DFT results

We ran DFT (LDA) on HfTi3CN [Amm2] and found that its density of states within about 0.2 eV of the Fermi level is 0.592 states/eV per atom.
When Y2CuAl3 [P3m1] is calculated with PBEsol+SOC, the density of states within about 0.2 eV of the Fermi level is 0.474 states/eV per atom.
When MoTiSSe3 [#156] (ε_biax = +1.6% in the (0001) plane, all other strains zero) is calculated with DFT (r2SCAN), the density of states within about 0.2 eV of the Fermi level is 0.357 states/eV per atom.
We ran DFT (LDA) on Sn2ZrSe4Te2 [#156] and found that its density of states within about 0.2 eV of the Fermi level is 0.198 states/eV per atom.
When CuSr2O3 [#71] (+2% uniaxial strain parallel to [001]) is calculated with MS1, the density of states within about 0.2 eV of the Fermi level is 0.120 states/eV per atom, the energy relative to the unstrained cell is 2.374 meV/atom and the uniaxial stress, positive in tension is 2.809 GPa.
When CuNi2PdSc4 [#166] (ε_biax = +1% in the (10-10) plane, all other strains zero) is calculated with DFT-PBEsol, the density of states within about 0.2 eV of the Fermi level is 0.668 states/eV per atom, the energy relative to the unstrained cell is 2.620 meV/atom and the mean in-plane stress, positive in tension is 2.495 GPa.
When Ga2Ag2SrBa [#164] is calculated with DFT (r2SCAN), the density of states within about 0.2 eV of the Fermi level is 0.858 states/eV per atom, the Drude plasma energy (mean over directions) is 4.476 eV, the Drude plasma energy (in the basal plane) is 5.080 eV, the resistivity times mean free path, ρλ (mean over directions) is 14.76 10⁻¹⁶ Ω m², the resistivity times mean free path, ρλ (in the basal plane) is 11.54 10⁻¹⁶ Ω m² and the resistivity times mean free path, ρλ (along c) is 33.42 10⁻¹⁶ Ω m².
When GaAgLaCa [#216] is calculated with DFT-PBEsol, the density of states within about 0.2 eV of the Fermi level is 0.674 states/eV per atom, the mean Fermi velocity is 4.416 10⁵ m/s, the shear modulus (Hill average) is 24.02 GPa, the Young's modulus (Hill average) is 62.55 GPa, the elastic constant C11 is 72.49 GPa and the elastic constant C12 is 42.81 GPa.